Calculated properties

Cu2 La1 Sn2(100) slab (P4/nmm, No. 129), 6.8-Å-thick slab by r²SCAN (remark: doubtful) => density of states within about 0.2 eV of the Fermi level 0.482 states/eV per atom
Sb2Te3 (R-3m), sheet, 3 layers by MACE-MPA-0+D3(BJ) (machine-learned potential) => cleavage energy 0.5 J/m2
ZrMoN2 (P-6m2), neutral N vacancy, 36-atom cell by LDA => density of states within about 0.4 eV of the Fermi level 0.319 states/eV per atom
antimonselite (antimony triselenide), 2D sheet, thickness of 2 layers by LDA => electron affinity 4.4 eV; vs experiment: Sb2Se3 (Pnma): electron affinity 4.15 eV
LaB<sub>6</sub> (lanthanum hexaboride) (Pm-3m, No. 221), C replacing B (C<sub>B</sub>), sublattice concentration 1/24 by PBEsol => density of states within about 0.4 eV of the Fermi level 0.132 states/eV per atom
WMoS2Te2 (P3m1), neutral Mo vacancy (next to 3 S and 3 Te), 36-atom cell, from the pure elements by PBEsol (remark: doubtful: it includes the strain energy of another functional's geometry) => defect formation energy 3.6 eV
MAX-phase Ta<sub>2</sub>GaC by PBEsol => energy of formation -0.6 eV/atom
ordered W<sub>0.5</sub>Mo<sub>0.5</sub>Te<sub>2</sub> (P-6m2, No. 187), neutral Mo-on-Te antisite (Mo<sub>Te</sub>) (next to 3 W), 24-atom supercell, referenced to the pure elements by optB88-vdW (remark: doubtful: it includes the strain energy of another functional's geometry) => defect formation energy 3.4 eV
ordered In<sub>1.5</sub>Al<sub>0.5</sub>O<sub>3</sub> (R3, No. 146), neutral In vacancy (V<sub>In</sub>) (site 3 of 3), 40-site supercell by LDA => mean outward shift of the defect site's first shell of neighbours 0.156 Å, largest shift of a host atom 0.185 Å
YSc2InN4 (I4/mmm), (100) surface, 9.3 Å film by RPBE => electron affinity 2.3 eV
ordered W<sub>0.5</sub>Mo<sub>0.5</sub>Se<sub>2</sub> (Cm, No. 8) by MACE-MPA-0+D3(BJ) (machine-learned potential) => volume 20 Å³/atom
Mg5Se2Te3 (C2/m), (100) surface, 4.6 Å film by PBEsol (remark: doubtful: it includes the strain energy of another functional's geometry) => surface energy 0.5 J/m2